Computed values

Sr₄AsBr₅ [C2/m, #12] | r2SCAN+rVV10 | arsenic electric field gradient (V_zz) 1.59 ×10²¹ V/m² | EFG asymmetry parameter η at the As site 0.22 | abs(C_Q) for As 12.0 MHz | highest-frequency As NQR line 6.03 MHz
Cd₂PtBr₈ [C2/m, #12] | r2SCAN+rVV10 | electron effective mass along b 5.0 mₑ | electron eff. mass (2° off the (100) normal) 6.0 mₑ | electron effective mass at 2° from the c axis 9.7 mₑ